Simulation summary

At the PBE+U level, spinel MgV₂O₄ (remark: not the ground state) shows a net magnetic moment of 0.6 μB/atom.

At the GFN1-xTB (tight binding) level, GaAlP₂ in P-4m2, No. 115 shows a volume of 22 Å³/atom.